First-principles data

Ag₂HgSeI₂ (Cmc2₁, No. 36) | DFT (PBEsol) | enthalpy of formation -0.30 eV/atom
Y$_2$Au (Pnma, no. 62) | r²SCAN+D3(BJ) | enthalpy of formation -0.73 eV/atom
BaSr$_2$Fe$_3$O$_9$ (P$\bar{3}$m1, no. 164) | r²SCAN+rVV10 (remark: doubtful: it includes the strain energy of another functional's geometry) | enthalpy of formation -2.32 eV/atom
TiPtSe$_4$ (C2/m, no. 12) | r²SCAN+D3(BJ) | enthalpy of formation -0.83 eV/atom